First-principles data

At the r2SCAN with semicore states level, a Zn atom (bonded to 4 O at 1.98 to 2.01 Å) in amorphous InGaZnO4 (cooled at 270 K/ps) (defect-free, quenched sample 7) (remark: such values missed their lab check; a learned potential made the glass) shows a quadrupole coupling C_Q of ⁶⁷Zn of -5.3 MHz.